Calculated properties

At the r2SCAN+rVV10 with HSE06 band edges level, Pbca PdSe2(001) on Fm-3m SrF2(110) shows a VBM of PdSe$_{2}$ relative to SrF$_{2}$ of 3.95 eV.

According to r2SCAN+rVV10 with HSE06 band edges, cubic Cs$_{2}$SnCl$_{6}$(111)/trigonal SnS$_{2}$(0001) has a VBM of Cs$_{2}$SnCl$_{6}$ relative to SnS$_{2}$ of -0.558 eV and a CBM of Cs$_{2}$SnCl$_{6}$ relative to SnS$_{2}$ of 1.08 eV.

At the r2SCAN+rVV10 with HSE06 band edges level, P-3m1 HfSe2(0001) on P21/c Ag2SiS3(10-1) shows a VBM of HfSe$_{2}$ relative to Ag$_{2}$SiS$_{3}$ of 0.240 eV and a CBM of HfSe$_{2}$ relative to Ag$_{2}$SiS$_{3}$ of -1.27 eV.

At the r2SCAN+rVV10 with HSE06 band edges level, half-Heusler YNiSb(100)/β-ThCl$_{4}$(001) shows a VBM of YNiSb relative to ThCl$_{4}$ of 4.58 eV and a CBM of YNiSb relative to ThCl$_{4}$ of -0.0951 eV.

At the r2SCAN+rVV10 with HSE06 band edges level, cubic AlAs(110)/cubic PbSe(100) shows a VBM of AlAs relative to PbSe of -0.0709 eV and a CBM of AlAs relative to PbSe of 1.60 eV.

According to r2SCAN+rVV10 with HSE06 band edges, tetragonal Sr$_{2}$TiO$_{4}$(001)/tetragonal Ga$_{2}$AsP(001) [zincblende (100)] has a VBM of Sr$_{2}$TiO$_{4}$ relative to Ga$_{2}$AsP of -2.92 eV and a CBM of Sr$_{2}$TiO$_{4}$ relative to Ga$_{2}$AsP of -1.14 eV.

At the r2SCAN+rVV10 with HSE06 band edges level, tetragonal Cu$_{2}$ZnSnSe$_{4}$(100)/cubic InP(100) shows a VBM of Cu$_{2}$ZnSnSe$_{4}$ relative to InP of 0.521 eV and a CBM of Cu$_{2}$ZnSnSe$_{4}$ relative to InP of -0.0981 eV.

At the r2SCAN+rVV10 with HSE06 band edges level, rhombohedral CaCN$_{2}$(01$\bar{1}$2)/rhombohedral B$_{6}$As(10$\bar{1}$1) shows a VBM of CaCN$_{2}$ relative to B$_{6}$As of -0.810 eV and a CBM of CaCN$_{2}$ relative to B$_{6}$As of 0.653 eV.

According to r2SCAN+rVV10 with HSE06 band edges, tetragonal BaTiO$_{3}$(110)/rhombohedral AlF$_{3}$(10$\bar{1}$4) has a VBM of BaTiO$_{3}$ relative to AlF$_{3}$ of 4.01 eV and a CBM of BaTiO$_{3}$ relative to AlF$_{3}$ of -3.45 eV.

At the r2SCAN+rVV10 with HSE06 band edges level, cubic SrTiO$_{3}$(110)/orthorhombic Au$_{2}$O$_{3}$(010) shows a VBM of SrTiO$_{3}$ relative to Au$_{2}$O$_{3}$ of -0.536 eV and a CBM of SrTiO$_{3}$ relative to Au$_{2}$O$_{3}$ of 0.299 eV.

At the r2SCAN+rVV10 with HSE06 band edges level, Pnnm FeP2(010) on Fm-3m ZrO2(110) shows a VBM of FeP$_{2}$ relative to ZrO$_{2}$ of 2.55 eV and a CBM of FeP$_{2}$ relative to ZrO$_{2}$ of -0.829 eV.

At the r2SCAN+rVV10 with HSE06 band edges level, zinc-blende AlSb(110)/orthorhombic BaSiN$_{2}$(010) shows a VBM of AlSb relative to BaSiN$_{2}$ of -0.582 eV and a CBM of AlSb relative to BaSiN$_{2}$ of -3.17 eV.

At the r2SCAN+rVV10 with HSE06 band edges level, orthorhombic Sb$_{2}$S$_{3}$(100)/orthorhombic Sb$_{2}$Se$_{3}$(100) shows a VBM of Sb$_{2}$S$_{3}$ relative to Sb$_{2}$Se$_{3}$ of -0.270 eV and a CBM of Sb$_{2}$S$_{3}$ relative to Sb$_{2}$Se$_{3}$ of 0.174 eV.

According to r2SCAN+rVV10 with HSE06 band edges, cubic KNiF$_{3}$(110)/cubic GaAs(110), fit 2 has a VBM of KNiF$_{3}$ relative to GaAs of -4.24 eV and a CBM of KNiF$_{3}$ relative to GaAs of 0.697 eV.

At the r2SCAN+rVV10 with HSE06 band edges level, 4H SiC(11-20) on P63mc ZnO(10-10) shows a VBM of SiC relative to ZnO of 1.82 eV and a CBM of SiC relative to ZnO of 2.44 eV.

According to r2SCAN+rVV10 with HSE06 band edges, chalcopyrite MgGeP$_{2}$(110)/orthorhombic Na$_{2}$PtO$_{2}$(001) has a VBM of MgGeP$_{2}$ relative to Na$_{2}$PtO$_{2}$ of -0.489 eV and a CBM of MgGeP$_{2}$ relative to Na$_{2}$PtO$_{2}$ of -1.59 eV.